First-principles data

* the reaction cyclo[CCHCHCHCH]* → CHCHCHCHC* on Si-terminated C54-TiSi2(111): RPBE//rev-vdW-DF2 (remark: the surface itself rearranges) activation barrier relative to the adsorbed reactant 1.41 eV
* anatase TiO₂(001) hydroxylated to 4.7 terminal OH per nm², etch step *Ti + *OH + HF(g) + HF(g) → *Ti-F + HF(g) + H2O(g) (HF turning OH into H2O, with a second HF as the proton's relay), 1.28 nm² cell: rev-vdW-DF2//r2SCAN+rVV10 (remark: not checked against measurements) total binding energy of the two co-adsorbed molecules before reaction (negative if bound) -1.20 eV, reaction energy from the separated reactants to the separated products, at the best site found -0.43 eV
* amorphous InGaZnO4, In atom (bonded to 5 O at 2.06 to 2.21 Å), defect-free, quenched sample 4: HSE06 on r2SCAN geometries (remark: such values missed their lab check, which had only other elements; a learned potential made the glass) quadrupole coupling constant C_Q of ¹¹⁵In -135 MHz
* rearranged OH-terminated amorphous Al₂O₃ after adsorption of 3.6 HCl/nm², reaction HCl(g) → HCl(surface, split or whole), 1.11 nm² cell: HSE06//r2SCAN+rVV10 (remark: not checked against measurements; a rebuilt layer, which a real surface needn't reach; one patch of a glass that a learned potential made) average reaction energy from zero to this coverage -0.99 eV, average reaction energy from 1.8 per nm² to this coverage -0.81 eV
* O vacancy near the interface of SiO₂ on 4H-SiC, polar (0001)/(000-1) faces, 5.3 Å into the amorphous SiO2 from interface 2, the C face, (000-1), of 4H-SiC against SiO2, at a site bonded to 2 Si: r2SCAN meta-GGA (remark: one site in one model; the same calculation in HSE06 missed its lab check) (+2/0) charge transition level above the VBM of 4H-SiC 0.01 eV
* Si(111) with one H on each top Si atom, etch step (*Si)3SiH + Br2(g) → (*Si)2SiHBr + *SiBr (Br2 breaking the Si-Si back bond), 1.15 nm² cell: HSE06-D3(BJ)//r2SCAN+rVV10 with a ωB97M-V cluster correction (remark: not checked against measurements) ΔE_ads before reaction (negative if bound) -0.18 eV
* the aqueous half-reaction [Co(C6H5N3)(H2O)5]³⁺ + e⁻ ⇌ [Co(C6H5N3)(H2O)5]²⁺, ligand, in any protonation state: benzotriazole: ωB97M-V/SMD//B3LYP-D4 with no outer waters and a literature proton hydration energy (remark: this method missed its lab check; the method's mean absolute error on like measurements is 0.49 V) E° vs SHE 2.61 V
* amorphous HfO2 with 6.7 OH per nm², reaction Ru(tmm)(CO)3 → Ru(tmm)(CO)2* + CO (Ru(tmm)(CO)3 = tricarbonyl(trimethylenemethane)ruthenium) at a full inhibitor layer of 3-hexyne (bound by hexyne + H* → C6H11*; 2.5 per nm²), 1.19 nm² cell: HSE06-D3(BJ)//r2SCAN+rVV10 (remark: not checked against measurements; a higher saddle may lie on the way; from a constrained structure, not a true saddle; one patch of a glass that a learned potential made) E_TS relative to the separated reactants 3.11 eV, activation energy E_a referenced to the adsorbed state 3.71 eV, ΔE_TS, inhibited minus uninhibited surface, each at its best site 2.40 eV
* Ce-doped monoclinic HfO₂ (P21/c) with 12.5% of cation sites substituted, clamped to the polar phase's (001) plane at +2% biaxial strain, in its own lowest orientation, one quasi-random Hf28Ce4O64 cell: DFT-LDA (remark: not checked against measurements) direction-averaged clamped-strain static permittivity 19.3, static relative permittivity perpendicular to the film, strain fixed, long and twofold axes in-plane 21.9, mean optical dielectric constant 5.27, minimum principal value of the static relative permittivity tensor at fixed strain 16.7, middle principal static relative permittivity at fixed strain 19.2, maximum principal value of the clamped static dielectric tensor (constant strain) 21.9
* [MoO₂(C₄H₄O₆)(OH)(H₂O)]- (solvent: water), octahedral, singlet, ligand bound by 1 alcohol O and 1 carboxyl O, protonated at alcohol O and carboxyl O; ligand, in any protonation state: L-tartrate: B3LYP-D4/C-PCM with 12 explicit outer waters mean bond length from Mo to the ligand's alcohol O 1.971 Å, average Mo–O(carboxyl) bond length 2.244 Å, mean bond length ⟨Mo–O_oxo⟩ 1.714 Å, mean Mo–O(hydroxido) bond length 1.918 Å, average molybdenum–water bond length 2.396 Å, number of hydrogen bonds accepted from the solute by outer-shell water molecules 2
* orthorhombic Nb₃B₄ [#71], r2SCAN structure, axes a < b < c: LAK G/A (ballistic) across (001) 0.613 ×10¹⁵ S/m², G/A (ballistic) across (100) 0.806 ×10¹⁵ S/m², G/A (ballistic) across (010) 0.712 ×10¹⁵ S/m², G/A (ballistic) across (110) 0.723 ×10¹⁵ S/m², G/A (ballistic) across (101) 0.799 ×10¹⁵ S/m², G/A (ballistic) across (011) 0.707 ×10¹⁵ S/m²
* Mg on In's site near the interface of amorphous Al2O3 on amorphous In3GaZn2O8, 2.4 Å into the amorphous In3GaZn2O8 from interface 1: HISS (remark: one site in one model; includes a wider rearrangement of the stack; the same calculation in HSE06 missed its lab check) +1/-1 CTL referenced to the VBM of amorphous In₃GaZn₂O₈ 1.95 eV